Computed values

According to r²SCAN, Ca$_3$Co$_2$Ge$_7$ in Cmmm, no. 65 has a first-neighbor distance r(Co–Ge) of 2.30 angstrom and a first-neighbor distance r(Ca–Ge) of 2.99 angstrom.

At the r²SCAN level, Zr$_6$MoCo$_5$ in Cmmm, no. 65 shows a first-neighbor distance r(Zr–Co) of 2.77 angstrom and a first-neighbor distance r(Zr–Mo) of 2.81 angstrom.

At the r²SCAN level, Ag$_3$Sn$_5$P$_6$ in I$\bar{4}$3m, no. 217 shows a first-neighbor distance r(Sn–P) of 2.53 angstrom and a first-neighbor distance r(Ag–P) of 2.61 angstrom.

According to r²SCAN, Ca$_2$Ru$_2$C$_3$ in P2$_1$/c, no. 14 has a first-neighbor distance r(Ru–C) of 1.86 angstrom and a first-neighbor distance r(Ca–C) of 2.57 angstrom.

According to r²SCAN, Ba4CeIr3O12 in C2/m has a first-neighbor distance r(Ir–O) of 1.97 angstrom, a first-neighbor distance r(Ce–O) of 2.21 angstrom and a first-neighbor distance r(Ba–O) of 2.78 angstrom.

At the r²SCAN level, Mg$_3$Sn$_7$ in C2/m, no. 12 shows a first-neighbor distance r(Mg–Sn) of 3.14 angstrom and a first-neighbor distance r(Sn–Sn) of 3.19 angstrom.

According to r²SCAN, ZrNiRhIn in F$\bar{4}$3m, no. 216 has a first-neighbor distance r(Ni–In) of 2.77 angstrom, a first-neighbor distance r(Zr–Ni) of 2.77 angstrom and a first-neighbor distance r(Zr–Rh) of 2.77 angstrom.

At the r²SCAN level, LiCe$_3$Pu$_3$S$_8$ in R$\bar{3}$m, no. 166 shows a first-neighbor distance r(Li–S) of 2.77 angstrom, a first-neighbor distance r(Pu–S) of 2.81 angstrom and a first-neighbor distance r(Ce–S) of 2.86 angstrom.

According to r²SCAN, Ti$_5$Ru$_6$Sb in Immm, no. 71 has a first-neighbor distance r(Ti–Ru) of 2.64 angstrom and a first-neighbor distance r(Ru–Sb) of 2.69 angstrom.

According to r²SCAN, CeRhSb in F$\bar{4}$3m, no. 216 has a first-neighbor distance r(Ce–Rh) of 2.85 angstrom and a first-neighbor distance r(Rh–Sb) of 2.85 angstrom.

According to r²SCAN, MnCu6Sn in Amm2 has a first-neighbor distance r(Cu–Cu) of 2.49 angstrom, a first-neighbor distance r(Cu–Sn) of 2.59 angstrom and a first-neighbor distance r(Mn–Cu) of 2.61 angstrom.

At the r2SCAN+rVV10 level, C$_{14}$H$_{18}$ClCuN$_4$S$_2$ in P$\bar{1}$, no. 2 shows a first-neighbor distance r(N–H) of 1.02 angstrom, a first-neighbor distance r(H–C) of 1.08 angstrom, a first-neighbor distance r(N–C) of 1.31 angstrom, a first-neighbor distance r(C–C) of 1.38 angstrom, a first-neighbor distance r(C–S) of 1.68 angstrom and a first-neighbor distance r(N–Cu) of 2.02 angstrom.

At the r2SCAN+rVV10 level, SrLaAsSe in R3m, no. 160 shows a first-neighbor distance r(La–As) of 3.00 angstrom, a first-neighbor distance r(La–Se) of 3.14 angstrom and a first-neighbor distance r(Sr–As) of 3.15 angstrom.

At the r2SCAN+U level, rhombohedral CoZrF6 in R-3 shows a first-neighbor distance r(Zr–F) of 2.02 angstrom and a first-neighbor distance r(Co–F) of 2.03 angstrom.

At the r2SCAN+rVV10 level, C$_8$H$_8$FNO in Cc, no. 9 shows a first-neighbor distance r(H–N) of 1.02 angstrom, a first-neighbor distance r(C–H) of 1.08 angstrom, a first-neighbor distance r(C–O) of 1.24 angstrom, a first-neighbor distance r(C–F) of 1.36 angstrom and a first-neighbor distance r(C–C) of 1.38 angstrom.

At the r²SCAN level, CaMg$_4$ in I4/m, no. 87 shows a first-neighbor distance r(Mg–Mg) of 2.97 angstrom and a first-neighbor distance r(Ca–Mg) of 3.37 angstrom.

At the r²SCAN level, YTeO$_4$F in C2/m, no. 12 shows a first-neighbor distance r(Te–O) of 1.80 angstrom and a first-neighbor distance r(Y–F) of 2.18 angstrom.

At the r2SCAN+U+rVV10 level, Rb$_4$NiSbCl$_{12}$ in Cmmm, no. 65 shows a first-neighbor distance r(Ni–Cl) of 2.25 angstrom, a first-neighbor distance r(Sb–Cl) of 2.39 angstrom and a first-neighbor distance r(Rb–Cl) of 3.28 angstrom.

According to r2SCAN+rVV10, Ba2AuTe3 in Cmcm has a first-neighbor distance r(Au–Te) of 2.74 angstrom and a first-neighbor distance r(Ba–Te) of 3.42 angstrom.

At the r2SCAN+U level, AgCu2F5 in P21/m shows a first-neighbor distance r(Cu–F) of 1.87 angstrom and a first-neighbor distance r(Ag–F) of 2.47 angstrom.

According to r²SCAN, LiPdGa in P$\bar{3}$m1, no. 164 has a first-neighbor distance r(Pd–Ga) of 2.58 angstrom and a first-neighbor distance r(Li–Li) of 2.59 angstrom.

At the r²SCAN level, Fe$_4$Rh in I4/m, no. 87 shows a first-neighbor distance r(Fe–Fe) of 2.50 angstrom and a first-neighbor distance r(Fe–Rh) of 2.55 angstrom.

According to r2SCAN+rVV10, Mg(HF)$_2$(AsF$_6$)$_2$ in P$\bar{1}$, no. 2 has a first-neighbor distance r(H–F) of 0.96 angstrom, a first-neighbor distance r(As–F) of 1.69 angstrom and a first-neighbor distance r(Mg–F) of 1.98 angstrom.

At the r²SCAN level, LaAg(CO$_3$)$_2$ in C2/c, no. 15 shows a first-neighbor distance r(C–O) of 1.26 angstrom, a first-neighbor distance r(Ag–O) of 2.20 angstrom and a first-neighbor distance r(La–O) of 2.40 angstrom.

According to r²SCAN, SrRuAgP in P4/nmm, no. 129 has a first-neighbor distance r(Ru–P) of 2.32 angstrom, a first-neighbor distance r(Ag–Ag) of 2.83 angstrom and a first-neighbor distance r(Sr–P) of 3.22 angstrom.

At the r2SCAN+U level, BaCu$_2$(PO$_4$)$_2$ in P$\bar{1}$, no. 2 shows a first-neighbor distance r(P–O) of 1.51 angstrom, a first-neighbor distance r(Cu–O) of 1.90 angstrom and a first-neighbor distance r(Ba–O) of 2.72 angstrom.

According to r²SCAN, LiEuO$_2$ in Pnma, no. 62 has a first-neighbor distance r(Li–O) of 1.89 angstrom and a first-neighbor distance r(Eu–O) of 2.26 angstrom.

At the r2SCAN+rVV10 level, RbPuTe2 in P63/mmc shows a first-neighbor distance r(Pu–Te) of 3.16 angstrom and a first-neighbor distance r(Rb–Te) of 3.64 angstrom.

At the r2SCAN+rVV10 level, CaZn2Bi2 in P-3m1 shows a first-neighbor distance r(Zn–Bi) of 2.77 angstrom and a first-neighbor distance r(Ca–Bi) of 3.24 angstrom.

According to r²SCAN, ZrZn2Ga3 in Cmmm has a first-neighbor distance r(Zn–Zn) of 2.70 angstrom, a first-neighbor distance r(Zn–Ga) of 2.72 angstrom and a first-neighbor distance r(Zr–Ga) of 2.82 angstrom.

At the r2SCAN+rVV10 level, C$_{14}$H$_{10}$Cl$_4$Fe$_2$N$_8$ in P2$_1$/c, no. 14 shows a first-neighbor distance r(N–H) of 1.03 angstrom, a first-neighbor distance r(C–H) of 1.08 angstrom, a first-neighbor distance r(C–N) of 1.32 angstrom, a first-neighbor distance r(H–Cl) of 1.98 angstrom, a first-neighbor distance r(Fe–N) of 2.11 angstrom and a first-neighbor distance r(Fe–Cl) of 2.39 angstrom.

At the r²SCAN level, Sc$_3$Mg in P6$_3$/mmc, no. 194 shows a first-neighbor distance r(Sc–Sc) of 3.23 angstrom and a first-neighbor distance r(Sc–Mg) of 3.24 angstrom.